First-principles data

r2SCAN+U+rVV10 run on manganese(II) hexafluoroarsenate in P-1, triclinic finished: splitting between the top valence band and the next same-spin band = 0.02 eV
r2SCAN+U+rVV10 run on Fe(CF3SO3)2·6H2O in P-1, triclinic finished: splitting between the top valence band and the next same-spin band = 2.81 eV, energy distance to the opposite-spin VBM = 1.42 eV